Simulation summary

Formula, Symmetry, Method, Remark, Result
wurtz-stannite AgCd₂GaSe₄, -, PBEsol, -, hole mass (harmonic mean over directions) 0.151 m_e; shear modulus (Hill average) 16.52 GPa; Young's modulus (Hill average) 45.07 GPa; Poisson's ratio (Hill average) 0.364; longitudinal speed of sound in a polycrystal 3.683 km/s
monoclinic SiC₃O₈, No. 5, TM, -, hole mass (harmonic mean over directions) 1.737 m_e; energy of mixing from SiO2 and CO2 in the P41212 structure 24.81 meV/atom
monoclinic CdZn₂SSe₂, No. 8, PBEsol, -, hole mass (harmonic mean over directions) 0.243 m_e; shear modulus (Hill average) 24.65 GPa; Young's modulus (Hill average) 65.52 GPa; Poisson's ratio (Hill average) 0.329; longitudinal speed of sound in a polycrystal 4.302 km/s
orthorhombic ordered AlP₀.₂₅As₀.₇₅, No. 25, r²SCAN+D3(BJ), doubtful, hole mass (harmonic mean over directions) 0.324 m_e
trigonal Sr₂SnSe₃, No. 164, AM05, -, hole mass (harmonic mean over directions) 0.447 m_e
Li2Bi2O2SSe, P4mm, LDA, -, hole mass (harmonic mean over directions) 0.758 m_e
monoclinic InGaB₄N₆, No. 8, r2SCAN, doubtful, hole mass (harmonic mean over directions) 0.976 m_e
monoclinic NaAg₃Sr₂S₄, No. 8, BEEF-vdW, -, hole mass (harmonic mean over directions) 0.535 m_e
Rb2BiOF5, I4mm, LDA, doubtful, hole mass (harmonic mean over directions) 2.512 m_e
tetragonal magnesium molybdate (MgMoO₄), No. 141, MS1, -, hole mass (harmonic mean over directions) 4.129 m_e
tetragonal CuAgCdSnS₄, No. 82, mBJ, -, hole mass (harmonic mean over directions) 0.578 m_e
orthorhombic InGa₂Al₂As₅, No. 44, r2SCAN, -, hole mass (harmonic mean over directions) 0.191 m_e; shear modulus (Hill average) 42.01 GPa; Young's modulus (Hill average) 105.2 GPa; Poisson's ratio (Hill average) 0.252; Vickers hardness (empirical estimate) 6.343 GPa